Ga dangling bond (backed by three N) with Zn in place of the Ga near the interface of Al2O3 on Al0.25Ga0.75N(0001), 0.8 Å deep in Al0.25Ga0.75N, interface 1, Ga-face (0001) Al0.25Ga0.75N/Al2O3 | r²SCAN (remark: one site in one model; not checked against measurements) | passivation reaction energy (negative if exothermic) exchanging atoms with hcp Zn and α-Ga (Fermi level at mid-gap of Al0.25Ga0.75N): 0.27 eV
substitutional Zn at the Ga dangling-bond site (three N neighbours) near the interface between Si3N4 and the polar faces of Al0.25Ga0.75N, cation-polar (0001) Al0.25Ga0.75N/Si3N4 interface #1, site 0.6 Å into Al0.25Ga0.75N | r²SCAN (remark: one site in one model; not checked against measurements) | passivation reaction energy (negative if exothermic) exchanging atoms with hcp Zn and α-Ga (Fermi level at mid-gap of Al0.25Ga0.75N): 0.32 eV